DFT results

With r2SCAN on HSE06 geometries, we obtain for the point defect Mn_Ti in anatase (TiO2) (charge -2, spin 5/2, about D2d symmetry, nucleus: O with 2 Ti at 1.86 to 1.87 Å and 1 Mn at 2.19 Å, 2.19 Å from the atom with the most spin, mean of 2 alike) (remark: in a test radical the isotropic part was over 25% off the all-electron value) an isotropic ¹⁷O HFCC of -8.50 MHz and an anisotropic ¹⁷O hyperfine coupling constant b (A∥ = a + 2b) of -1.13 MHz.
Calculations on the point defect Ba_Zr in monoclinic ZrO2 in P21/c, monoclinic (charge -1, spin 1/2, about C1 symmetry, nucleus: O with 2 Zr at 2.01 to 2.08 Å, 1 O at 2.05 Å and 1 Ba at 2.46 Å, 2.05 Å from the atom with the most spin) with HSE (remark: this charge is never the stable one) yield an isotropic ¹⁷O HFCC of -65.3 MHz, an anisotropic ¹⁷O hyperfine coupling constant b (A∥ = a + 2b) of -74.4 MHz, a ¹⁷O quadrupole coupling constant of -6.73 MHz, a nuclear quadrupole coupling asymmetry η of 0.31, a site spin magnetisation (Voronoi-cell integration) of 0.443 electrons and an integrated s spin density inside the atomic PAW sphere of 0.011 electrons.
With PBEsol on HSE06 geometries, we obtain for the point defect Pt_Al in α-Al2O3 in R-3c, rhombohedral (charge 0, spin 1/2, about C1 symmetry, nucleus: O with 3 Al at 1.80 to 1.92 Å and 1 Pt at 2.14 Å, 2.14 Å from the atom with the most spin) an isotropic ¹⁷O HFCC of -91.9 MHz, an anisotropic ¹⁷O hyperfine coupling constant b (A∥ = a + 2b) of -24.5 MHz, a ¹⁷O quadrupole coupling constant of 2.53 MHz and a site spin magnetisation (Voronoi-cell integration) of 0.149 electrons.
With PBEsol on HSE06 geometries, we obtain for Rh on Zn's site in wurtzite ZnO in P63mc (charge +1, spin 1, about C3v symmetry, nucleus: O with 3 Zn at 1.97 to 2.01 Å and 1 Rh at 2.04 Å, 2.04 Å from the atom with the most spin, mean of 3 alike) an isotropic ¹⁷O HFCC of -23.1 MHz, an anisotropic ¹⁷O hyperfine coupling constant b (A∥ = a + 2b) of -6.98 MHz, a ¹⁷O quadrupole coupling constant of 2.69 MHz and a site spin magnetisation (Voronoi-cell integration) of 0.187 electrons.
Calculations on C_N-C_N in Si2N2O in Cmc21, orthorhombic (charge -1, spin 1/2, about C1 symmetry, nucleus: O with 2 Si at 1.61 to 1.63 Å, 2.79 Å from the atom with the most spin) with HSE yield an isotropic ¹⁷O HFCC of -12.8 MHz, an anisotropic ¹⁷O hyperfine coupling constant b (A∥ = a + 2b) of -2.06 MHz, a ¹⁷O quadrupole coupling constant of -5.24 MHz, a nuclear quadrupole coupling asymmetry η of 0.12, a site spin magnetisation (Voronoi-cell integration) of 0.012 electrons and an integrated s spin density inside the atomic PAW sphere of 0.002 electrons.
With PBEsol on HSE06 geometries, we obtain for Be on Ga's site next to Si on Ga's site in beta-Ga2O3 in C2/m (charge +1, spin 1/2, on the Ga site with 4 O at a mean 1.84 Å and the Ga site with 4 O at a mean 1.84 Å, about Cs symmetry, nucleus: O with 1 Be at 1.60 Å and 2 Ga at 1.83 to 1.93 Å, 2.7 Å from the atom with the most spin, mean of 2 alike) an isotropic ¹⁷O HFCC of -3.89 MHz, an anisotropic ¹⁷O hyperfine coupling constant b (A∥ = a + 2b) of -11.9 MHz, a ¹⁷O quadrupole coupling constant of 4.47 MHz and a site spin magnetisation (Voronoi-cell integration) of 0.075 electrons.
Calculations on Li on Mg's site next to a vacancy of O in MgO in Fm-3m (charge 0, spin 1/2, about C4v symmetry, nucleus: O with 6 Mg at 2.09 to 2.11 Å, 6.33 Å from the atom with the most spin, mean of 4 alike) with PBEsol on HSE06 geometries yield an isotropic ¹⁷O HFCC of -1.99 MHz, an anisotropic ¹⁷O hyperfine coupling constant b (A∥ = a + 2b) of -0.13 MHz, a ¹⁷O quadrupole coupling constant of -0.08 MHz and a site spin magnetisation (Voronoi-cell integration) of 0.001 electrons.
Calculations on the point defect Cu_Ge in tetragonal GeO2 (charge 0, spin 3/2, about Cs symmetry, nucleus: O with 2 Ge at 1.84 to 1.86 Å and 1 Cu at 1.93 Å, 1.93 Å from the atom with the most spin) with r2SCAN on HSE06 geometries (remark: in a test radical the isotropic part was over 25% off the all-electron value) yield an isotropic ¹⁷O HFCC of -24.5 MHz and an anisotropic ¹⁷O hyperfine coupling constant b (A∥ = a + 2b) of -8.08 MHz.
With DD-PBE0 on HSE06 geometries, we obtain for S_O-H_i in m-HfO2 (charge 0, spin 1/2, on the O site with 3 Hf at a mean 2.08 Å, about C1 symmetry, nucleus: O with 4 Hf at 2.14 to 2.28 Å, 4.58 Å from the atom with the most spin) (remark: this charge is never the stable one) an isotropic ¹⁷O HFCC of -12.7 MHz, an anisotropic ¹⁷O hyperfine coupling constant b (A∥ = a + 2b) of -2.22 MHz, a ¹⁷O quadrupole coupling constant of -0.88 MHz and a site spin magnetisation (Voronoi-cell integration) of 0.020 electrons.
With r2SCAN on HSE06 geometries, we obtain for Al_Sn-Zn_Sn in cassiterite (SnO2) (charge -2, spin 1/2, about Cs symmetry, nucleus: O with 1 Al at 1.96 Å and 2 Sn at 2.05 to 2.06 Å, 2.69 Å from the atom with the most spin, mean of 2 alike) (remark: in a test radical the isotropic part was over 25% off the all-electron value) an isotropic ¹⁷O HFCC of -5.11 MHz and an anisotropic ¹⁷O hyperfine coupling constant b (A∥ = a + 2b) of -6.17 MHz.
With DD-PBE0 on HSE06 geometries, we obtain for Co on Hf's site in HfZrO4 in Pc (polar orthorhombic phase, Hf and Zr in alternate (001) planes, charge -1, spin 2, about C1 symmetry, nucleus: O with 2 Zr at 2.00 to 2.13 Å and 1 Co at 2.01 Å, 2.01 Å from the atom with the most spin) an isotropic ¹⁷O HFCC of -14.5 MHz, an anisotropic ¹⁷O hyperfine coupling constant b (A∥ = a + 2b) of -5.03 MHz, a ¹⁷O quadrupole coupling constant of -2.80 MHz and a site spin magnetisation (Voronoi-cell integration) of 0.120 electrons.
With DD-PBE0 on HSE06 geometries, we obtain for the point defect Co_Hf in zircon-type HfSiO4 (charge -1, spin 2, about C2v symmetry, nucleus: O with 1 Si at 1.59 Å and 1 Hf at 2.01 Å, 2.64 Å from the atom with the most spin, mean of 2 alike) an isotropic ¹⁷O HFCC of -1.00 MHz, an anisotropic ¹⁷O hyperfine coupling constant b (A∥ = a + 2b) of -1.19 MHz, a ¹⁷O quadrupole coupling constant of -3.44 MHz and a site spin magnetisation (Voronoi-cell integration) of 0.015 electrons.
Calculations on Hf_La-Va_La in hexagonal La2O3 in P-3m1, trigonal (charge +1, spin 1/2, about C1 symmetry, nucleus: O with 1 O at 1.33 Å and 2 La at 2.63 to 2.79 Å, part of the defect and with the most spin) with PBEsol on HSE06 geometries (remark: a lower, rearranged state exists) yield an isotropic ¹⁷O HFCC of -17.6 MHz, an anisotropic ¹⁷O hyperfine coupling constant b (A∥ = a + 2b) of -80.4 MHz, a ¹⁷O quadrupole coupling constant of 15.0 MHz and a site spin magnetisation (Voronoi-cell integration) of 0.484 electrons.
Calculations on Al on Si's site next to S on O's site in α-quartz SiO2 in P3221 (charge 0, spin 1/2, about C1 symmetry, nucleus: O with 2 Si at 1.62 Å, 3.11 Å from the atom with the most spin) with HSE yield an isotropic ¹⁷O HFCC of -10.6 MHz, an anisotropic ¹⁷O hyperfine coupling constant b (A∥ = a + 2b) of -3.14 MHz, a ¹⁷O quadrupole coupling constant of -5.38 MHz, a nuclear quadrupole coupling asymmetry η of 0.26, a site spin magnetisation (Voronoi-cell integration) of 0.023 electrons and an integrated s spin density inside the atomic PAW sphere of 0.001 electrons.
With r2SCAN on HSE06 geometries, we obtain for Al_In-Ga_In in cubic In2O3 (charge +1, spin 1/2, on the In site with 6 O at a mean 2.18 Å and the In site with 6 O at a mean 2.19 Å, about C1 symmetry, nucleus: O with 4 In at 2.12 to 2.27 Å, 2.71 Å from the atom with the most spin) (remark: in a test radical the isotropic part was over 25% off the all-electron value) an isotropic ¹⁷O HFCC of -11.6 MHz and an anisotropic ¹⁷O hyperfine coupling constant b (A∥ = a + 2b) of -14.1 MHz.
Calculations on Al_Zn-Li_Zn in InGaZnO4 in P2/m, monoclinic (Ga and Zn ordered in rows, charge +1, spin 1/2, about C1 symmetry, nucleus: O with 2 Ga at 1.85 to 2.12 Å and 2 Zn at 2.06 to 2.08 Å, 2.6 Å from the atom with the most spin) with HSE yield an isotropic ¹⁷O HFCC of -9.54 MHz, an anisotropic ¹⁷O hyperfine coupling constant b (A∥ = a + 2b) of -13.6 MHz, a ¹⁷O quadrupole coupling constant of -3.20 MHz, a nuclear quadrupole coupling asymmetry η of 0.46, a site spin magnetisation (Voronoi-cell integration) of 0.074 electrons and an integrated s spin density inside the atomic PAW sphere of 0.002 electrons.